* a-InGaZnO4 (low density, 4.75 g/cc), Ga atom (bonded to 4 O at 1.85 to 1.88 Å) (the higher in coupling of 2 such), no defects, quench #6: r2SCAN with semicore states (remark: such values missed their lab check; a learned potential made the glass) gallium-71 quadrupolar coupling C_Q 21.4 MHz
* amorphous form of Ga2O3, Ga atom (bonded to 4 O; 3.95 Å from the defect) at an O vacancy (charge 0; the missing O was bonded to 3 Ga; nearest metals Ga at 1.3 Å, Ga at 1.7 Å, Ga at 2.4 Å, Ga at 3.3 Å and Ga at 3.7 Å): r2SCAN meta-GGA (remark: such values missed their lab check; a learned potential made the glass) gallium-71 quadrupolar coupling C_Q 9.2 MHz, asymmetry parameter η of the electric field gradient tensor 0.53
* amorphous oxide with a metal composition of In:Ga:Zn = 10:1:1, Ga atom (bonded to 4 O at 1.82 to 1.89 Å), no defects, quench #1: r2SCAN with semicore states (remark: such values missed their lab check; a learned potential made the glass) gallium-71 quadrupolar coupling C_Q -22.4 MHz
* amorphous oxide with a metal composition of In:Ga:Zn = 1:1:4, Ga atom (bonded to 4 O; 3.52 Å from the defect) at an O vacancy holding two H (charge +2; as one H on metal and a hydroxyl; the missing O was bonded to 1 In and 3 Zn; nearest metals Zn at 1.9 Å, Zn at 2.0 Å, Zn at 2.4 Å, In at 2.6 Å and Ga at 3.1 Å): LAK on r2SCAN geometries (remark: such values missed their lab check; a learned potential made the glass) gallium-71 quadrupolar coupling C_Q 15.5 MHz
* amorphous InGaO_x (In/Ga = 2/1), Ga atom (bonded to 5 O at 1.86 to 2.00 Å), no defects, quench #2: HSE06 on r2SCAN geometries (remark: such values missed their lab check; a learned potential made the glass) gallium-71 quadrupolar coupling C_Q 9.4 MHz
* amorphous oxide with a metal composition of In:Ga:Zn = 3:1:1, Ga atom (neighbours O at 1.80, 1.84, 1.88 and 1.88 Å; nearest metal Zn at 2.83 Å; 2.07 Å from the defect) at an O vacancy (charge +2; the missing O was bonded to 3 In and 1 Ga; nearest metals Ga at 2.1 Å, In at 2.5 Å, In at 2.5 Å, In at 2.7 Å and In at 3.3 Å): LAK on r2SCAN geometries (remark: such values missed their lab check; a learned potential made the glass) gallium-71 quadrupolar coupling C_Q 32.8 MHz, asymmetry parameter η of the electric field gradient tensor 0.30
* amorphous oxide with a metal composition of In:Ga:Zn = 1:4:1, Ga atom (bonded to 4 O; 3.26 Å from the defect) at interstitial H (charge -1; as H on metal; nearest metals In at 1.9 Å, In at 2.0 Å, Zn at 2.8 Å, In at 2.9 Å and Ga at 3.2 Å): HSE06 on r2SCAN geometries (remark: such values missed their lab check; a learned potential made the glass; usually not the lowest form at this charge; the sign means little, as η is near 1) gallium-71 quadrupolar coupling C_Q -14.9 MHz
* amorphous In-Ga oxide (In:Ga = 1:1), Ga atom (bonded to 4 O; 3.43 Å from the defect) at an O vacancy holding two H (charge 0; as two H on metals; the missing O was bonded to 1 In and 2 Ga; nearest metals Ga at 1.9 Å, Ga at 2.0 Å, In at 2.2 Å, In at 3.5 Å and Ga at 3.7 Å): r2SCAN meta-GGA (remark: such values missed their lab check; a learned potential made the glass) gallium-71 quadrupolar coupling C_Q -14.6 MHz, asymmetry parameter η of the electric field gradient tensor 0.77
* amorphous oxide with a metal composition of In:Ga:Zn = 2:1:1, Ga atom (bonded to 6 O; 3.88 Å from the defect) at an O vacancy (charge +2; the missing O was bonded to 2 Ga and 1 Zn; nearest metals Zn at 2.0 Å, Ga at 2.2 Å, Ga at 2.3 Å, Ga at 2.5 Å and Ga at 3.3 Å): HSE06 on r2SCAN geometries (remark: such values missed their lab check; a learned potential made the glass) gallium-71 quadrupolar coupling C_Q -26.1 MHz
* amorphous In-Ga-Zn oxide (In:Ga:Zn = 3:1:2), Ga atom (bonded to 4 O; 3.09 Å from the defect) at an O vacancy (charge +2; the missing O was bonded to 1 In, 1 Ga and 2 Zn; nearest metals Zn at 2.6 Å, Zn at 2.9 Å, Ga at 3.1 Å, In at 3.1 Å and In at 3.4 Å): r2SCAN meta-GGA (remark: such values missed their lab check; a learned potential made the glass; includes a lasting rearrangement of the glass; the sign means little, as η is near 1) gallium-71 quadrupolar coupling C_Q 11.3 MHz, asymmetry parameter η of the electric field gradient tensor 0.97
* amorphous InGaO_x (In/Ga = 1/5), Ga atom (bonded to 4 O at 1.85 to 1.87 Å), no defects, quench #1: HSE06 on r2SCAN geometries (remark: such values missed their lab check; a learned potential made the glass) gallium-71 quadrupolar coupling C_Q -13.0 MHz
* amorphous GaZnO_x (Ga/Zn = 1/1), Ga atom (bonded to 4 O; 3.21 Å from the defect) at an O vacancy (charge +2; the missing O was bonded to 1 Ga and 3 Zn; nearest metals Ga at 2.1 Å, Zn at 2.2 Å, Zn at 2.2 Å, Zn at 2.2 Å and Ga at 3.0 Å): HSE06 on r2SCAN geometries (remark: such values missed their lab check; a learned potential made the glass; includes a lasting rearrangement of the glass; the sign means little, as η is near 1) gallium-71 quadrupolar coupling C_Q -17.9 MHz
* amorphous oxide with a metal composition of In:Ga:Zn = 1:3:2, Ga atom (bonded to 4 O; 2.79 Å from the defect) at interstitial H (charge -1; as a hydroxyl; nearest metals Zn at 2.4 Å, In at 2.7 Å, In at 2.8 Å, Ga at 2.8 Å and Ga at 3.0 Å): r2SCAN meta-GGA (remark: such values missed their lab check; a learned potential made the glass; it may ionize in a larger cell; metals trap two of the electrons, and in HSE06 such forms are almost never as stable as charge +1) gallium-71 quadrupolar coupling C_Q 31.3 MHz, asymmetry parameter η of the electric field gradient tensor 0.46
* amorphous oxide with a metal composition of In:Ga:Zn = 5:1:6, Ga atom (bonded to 5 O; 3.80 Å from the defect) at interstitial H (charge -1; as H on metal; nearest metals In at 2.1 Å, In at 2.2 Å, In at 2.2 Å, In at 2.9 Å and Zn at 2.9 Å): HSE06 on r2SCAN geometries (remark: such values missed their lab check; a learned potential made the glass; usually not the lowest form at this charge; the sign means little, as η is near 1) gallium-71 quadrupolar coupling C_Q 13.6 MHz
* amorphous In-Ga oxide (In:Ga = 3:1), Ga atom (bonded to 4 O; 2.73 Å from the defect) at an O vacancy (charge 0; the missing O was bonded to 1 In and 2 Ga; nearest metals Ga at 1.5 Å, In at 1.9 Å, Ga at 2.4 Å, Ga at 2.7 Å and Ga at 3.5 Å): HSE06 on r2SCAN geometries (remark: such values missed their lab check; a learned potential made the glass) gallium-71 quadrupolar coupling C_Q -13.0 MHz
* amorphous GaZnO_x (Ga/Zn = 5/1), Ga atom (bonded to 5 O; 2.65 Å from the defect) at interstitial H (charge -1; as a hydroxyl; nearest metals Ga at 2.5 Å, Ga at 2.6 Å, Ga at 2.6 Å, Ga at 2.7 Å and Ga at 2.8 Å): HSE06 on r2SCAN geometries (remark: such values missed their lab check; a learned potential made the glass; metals trap two of the electrons, and in HSE06 such forms are almost never as stable as charge +1) gallium-71 quadrupolar coupling C_Q 19.4 MHz